First-principles data

1. bare TiN(100), reaction HfCl4 → HfCl3* + Cl* at a full inhibitor layer of bis(dimethylamino)dimethylsilane (bound by SiMe2(NMe2)2 → SiC4H12N* + C2H6N*; 1.1 per nm²), 1.78 nm² cell: rev-vdW-DF2//r²SCAN+rVV10 (remark: not checked against measurements; includes a rearrangement of the surface; its electronic state is in doubt; other bonds change too) ΔE<sub>rxn</sub> (separated reactants → adsorbed products) -2.16 eV
2. amorphous Si<sub>28</sub>B<sub>24</sub>N<sub>54</sub>C<sub>8</sub>H<sub>10</sub> cell representing SiBCN with 8 at.% H, reaction Si-N + HF → Si-F + H-N of one molecule with one Si-N bond, at one 1.83 Å bond picked for a low product, with the attacked Si bonded to 3 N and 1 C, and the leaving N to 1 B and 2 Si at angles of 97° and 127° to the bond: rev-vdW-DF2 on r²SCAN+rVV10 geometries (remark: the same calculation in r2SCAN+rVV10 missed its lab check on reaction energies; the glass is a bond-switching model; this glass's gap and easiest reactions may be those of defects) overall reaction energy from the free gas molecule and guest-free glass to the product (negative if downhill) -2.66 eV
3. the reaction CH3C(C)CH3* → CH3C(C)CH2* + H* on Ru(10-15): RPBE//rev-vdW-DF2 (remark: not checked against measurements) reaction energy for separately adsorbed reactants and products -0.64 eV
4. reaction of Al(N(CH<sub>3</sub>)<sub>2</sub>)2* with CuCl* to form Al(N(CH<sub>3</sub>)<sub>2</sub>)2Cl* and Cu* on aluminum-terminated θ-CuAl<sub>2</sub>(001): RPBE//rev-vdW-DF2 (remark: this method puts whole depositions too far uphill; the surface itself rearranges) reaction energy for separately adsorbed reactants and products -0.25 eV
5. reaction C2* → 2 C* on Ru/Si-terminated CsCl-type RuSi(110): optB88-vdW//rev-vdW-DF2 (remark: not checked against measurements) reaction energy for separately adsorbed reactants and products 0.14 eV
6. a-Si<sub>3</sub>N<sub>4</sub> slab terminated by NH<sub>2</sub> (4.3 nm⁻²) and NH (4.3 nm⁻²), reaction Mo(CO)6 → Mo(CO)5* + CO at a full inhibitor layer of HCOOH (bound by HCOOH + NH2* → CHO2* + NH3; 4.3 per nm²), lateral cell area: 1.16 nm²: ωB97M-V//r²SCAN+rVV10 (remark: not checked against measurements; its edge-sharing tetrahedra may be unusually reactive; one patch of a glass that a learned potential made; the separated products may be too high; the slab has a lower form) ΔE<sub>r</sub> for non-interacting reactants going to non-interacting products 0.56 eV
7. reaction H2* + F* → HF* + H* on Si-terminated C49-TiSi2(021) (axes a < c < b): rev-vdW-DF2 (remark: not checked against measurements) reaction energy for separately adsorbed reactants and products 0.72 eV
8. methylated a-SiO<sub>2</sub> slab modeling SiOCH, bearing 2.8 Si-CH<sub>3</sub> groups and 1.4 OH groups per nm², reaction AcOH → OAc* + H* (by O-H scission, opening one of the surface's Si-O bonds; AcOH = acetic acid), lateral cell area: 1.45 nm²: rev-vdW-DF2//r²SCAN+rVV10 (remark: not checked against measurements; one patch of a glass that a learned potential made; the slab may have a lower form) ΔE<sub>rxn</sub> (separated reactants → adsorbed products) 0.23 eV
9. breakdown of CCCC already adsorbed on Al/Ni-terminated NiAl(110) into CCC* and adsorbed C: r²SCAN+rVV10//rev-vdW-DF2 (remark: not checked against measurements) reaction energy for separately adsorbed reactants and products -0.06 eV
10. reaction Ti(CH3CH(CH3)O)2* + H* → Ti(CH3CH(CH3)O)* + CH3CH(CH3)OH* on Al-terminated Al3Ti(110): RPBE//rev-vdW-DF2 (remark: this method puts whole depositions too far uphill) reaction energy for separately adsorbed reactants and products 0.99 eV
11. surface reaction SiH<sub>2</sub>Cl<sub>2</sub>_ads → SiH<sub>2</sub>Cl_ads + Cl_ads on NiSi(111), Ni/Si termination: rev-vdW-DF2 (remark: not checked against measurements) reaction energy for separately adsorbed reactants and products -1.33 eV
12. the reaction CH2CHCH* → CH2CCH* + H* on Cu(111): r²SCAN+rVV10//rev-vdW-DF2 (remark: not checked against measurements) reaction energy for separately adsorbed reactants and products 0.32 eV
13. Cl-covered Ag(111) (3.5 Cl atoms per nm² on the terrace), etch step *AgCl + *Cl → AgCl2(g) (the Ag is an adatom, and takes Cl from the terrace), lateral cell area of 1.15 nm²: RPBE//r²SCAN+rVV10 (remark: not checked against measurements; the product is barely a minimum) ΔE<sub>rxn</sub> before desorption of the products -0.02 eV
14. dissociation of adsorbed SiF<sub>3</sub>CH<sub>3</sub> into adsorbed CH<sub>3</sub> and SiF<sub>3</sub> on the Si-terminated Mo<sub>3</sub>Si(110) surface: r²SCAN+rVV10//rev-vdW-DF2 (remark: not checked against measurements) reaction energy for separately adsorbed reactants and products -0.14 eV
15. IrH(PF<sub>3</sub>)<sub>2</sub>* → IrH(PF<sub>3</sub>)* + PF<sub>3</sub>* on Ir(111): RPBE//rev-vdW-DF2 (remark: this method puts whole depositions too far uphill) reaction energy for separately adsorbed reactants and products -0.05 eV
16. otherwise clean Si(001)-2×1 at ε∥ = +1.5%, reaction SiH2* → SiH* + H* (decomposition of an adsorbed fragment; the group's H moves to a surface Si atom that is bonded to its site) bridging neighbouring atoms of two dimers in one row (Si and Si), 2.44 nm² slab cell: rev-vdW-DF2//r²SCAN+rVV10 (remark: not checked against measurements; a bare dimer is flat rather than buckled in some state; on this stretched face a flat dimer may be lower) ΔE to the best-site product found -0.57 eV
17. Al(CH2CHCH2)Cl2* dissociation into AlCl2* and CH2CHCH2* on the Al/Rh-terminated RhAl(110) surface: r²SCAN+rVV10//rev-vdW-DF2 (remark: this method puts whole depositions too far uphill) reaction energy for separately adsorbed reactants and products -0.30 eV
18. the reaction WO2Cl* → WO2* + Cl* on Si-terminated tetragonal WSi2(112): rev-vdW-DF2 (remark: this method puts whole depositions too far uphill; the surface itself rearranges) reaction energy for separately adsorbed reactants and products -0.09 eV
19. elementary step N(CH<sub>3</sub>)<sub>2</sub>* → CH<sub>3</sub>N* + CH<sub>3</sub>* on Al-terminated γ-phase TiAl(110): RPBE//rev-vdW-DF2 (remark: not checked against measurements) reaction energy for separately adsorbed reactants and products -0.35 eV
20. glassy Y<sub>2</sub>Si<sub>2</sub>O<sub>7</sub>, reaction Si-O + H2O → Si-OH + H-O of one molecule with one Si-O bond, at one typical 1.62 Å bond of the attacked SiO4 unit, leaving O shared by 1 Si and 2 Y, its other bonds at 96° and 122° to this one: rev-vdW-DF2 on r²SCAN+rVV10 geometries (remark: the same calculation in r2SCAN+rVV10 missed its lab check on reaction energies; a learned potential made the glass; other bonds change too; the search is unsure in glasses with a metal; the molecule splits at another bond first; the attacked bond doesn't fully break) overall reaction energy from the free gas molecule and guest-free glass to the product (negative if downhill) 1.15 eV
21. dissociation of adsorbed Ru(CO)<sub>2</sub> into adsorbed Ru(CO) and CO on the Al-terminated RuAl(100) surface: rev-vdW-DF2 (remark: this method puts whole depositions too far uphill) reaction energy for separately adsorbed reactants and products 1.45 eV
22. elementary step SiHOCH(CH<sub>2</sub>N(CH<sub>3</sub>)<sub>2</sub>)(CH<sub>3</sub>)* → SiH* + dmap* over Ni-terminated δ-Ni<sub>2</sub>Si(100) in the b < a < c setting, dmap: 1-dimethylamino-2-propoxide: r²SCAN+rVV10//rev-vdW-DF2 (remark: not checked against measurements) reaction energy for separately adsorbed reactants and products -0.04 eV
23. clean surface of amorphous InGaZnO<sub>4</sub>, etch step *Zn + *OH + HBr(g) → *Zn-Br + H2O(g) (HBr turning OH into H2O, with its Br going to Zn; once the site has reacted with 1 HBr), lateral cell area of 1.16 nm²: rev-vdW-DF2//r²SCAN+rVV10 (remark: not checked against measurements; one patch of a glass that a learned potential made) energy change of reaction, separated reactants to products after desorption 0.42 eV
24. Cl-covered Ti(0001) (5.1 Cl atoms per nm² on the terrace), etch step *TiCl2 + *Cl → TiCl3(g) (the Ti is an adatom, and takes Cl from the terrace), lateral cell area of 1.19 nm²: RPBE//r²SCAN+rVV10 (remark: not checked against measurements; its electronic state is in doubt; r2SCAN+rVV10's magnetism here may be an artefact; the open-shell product is less sure) reaction energy to the separated products 3.13 eV